formula & space group & case & theory & remark & result \\
\hline
InGaZnO4 & P2/m & Mg on Zn's site next to Zn on Ga's site, an ordered alloy & r2SCAN & - & charge-state transition level (0/1-) referenced to the VBM 0.19 eV \\
Cd(NH3)2B6O10N2H6 & Fdd2 & (010) surface, ending in H over 2 H, N, H, H and N & r2SCAN+rVV10 & - & outward displacement of the outermost H atoms relative to the slab centre -0.01 Å \\
B20 RuGe & P213 & As on Ge's site, in the growth that favours it most & r2SCAN with HSE06 band edges & further charges may be stable & defect formation energy ΔH$_D$,q (q = +1, E$_F$ = E$_V$) 0.14 eV \\
AuInSe2 & I-42m & (105) surface, ending in Se over Au and In, from the bulk band edges & r2SCAN+rVV10 & - & ionization potential 5.95 eV \\
TaVSe$_3$ & C2/m & - & r2SCAN+rVV10 & - & E$_{exf}$ 22.1 meV/Å²; energy of exfoliation 70 meV/atom; monolayer ionization energy 5.08 eV \\
platinum tetrafluoride (PtF$_4$) & Fdd2 & hydrogen in an interstitial position & r2SCAN with HSE06 band edges & - & zero-phonon line for electron capture in charge state +1 1.74 eV; lattice relaxation energy for electron capture by the +1 charge state 0.51 eV; vertical emission energy for radiative electron capture by the +1 state 1.23 eV; emission FWHM at 300 K for electron capture in charge state +1 0.42 eV \\
C$_6$H$_{11}$N$_3$ & C2/c & missing hydrogen atom, 8f (0.25, 0.42, 0.23), at equilibrium with the competing phases the host would decompose into & r2SCAN+rVV10 with HSE06 band edges & - & defect formation energy ΔH$_D$,q (q = +1, E$_F$ = E$_V$) -0.74 eV; defect formation energy ΔH$_D$,q (q = 0, E$_F$ = E$_V$) 1.34 eV; defect formation energy ΔH$_D$,q (q = -1, E$_F$ = E$_V$) 5.57 eV \\
(01$\bar{1}$8)-oriented PbSnTe$_2$ surface & R3m & Te-terminated, with Pb beneath, from the bulk band edges & HSE06 & - & electron affinity (EA) 4.02 eV \\